Computed values

| Crystal | Symmetry | Functional | Remark | E_f [eV atom⁻¹] |
|---|---|---|---|---|
| La3Cu | Pnma | MACE-MPA-0 (machine-learned potential) | - | -0.08 |
| ZrCu3NaTeSeS2 | Cm | HSE06 | - | -0.87 |
| Zn2SrRb2Se4 | C2/m | PBEsol | - | -1.17 |
| Co8N | Fm-3m | HSE06 | doubtful: it includes the strain energy of another functional's geometry | 0.05 |